{"compound": "InGaZnO₄ in a low-density amorphous state at 4.75 g/cm³", "system": "In atom (bonded to 5 O at 2.12 to 2.31 Å), defect-free, quenched sample 4", "method": "r2SCAN with semicore states", "remark": "such values missed their lab check, which had only other elements; a learned potential made the glass", "¹¹⁵In quadrupole coupling C_Q (eQV_zz/h) [MHz]": -198}